Simulation summary

Q: What does DFT-r2SCAN give for BaCrN2 (space group P4/nmm) (remark: the magnetic order is undecided)?
A: The largest atomic moment is 1.64 μB, the magnetisation is 0.39 T, the size of the spin polarisation at Fermi level is 100 % and the lead of parallel spins over the best other order is -0.2 meV per magnetic atom.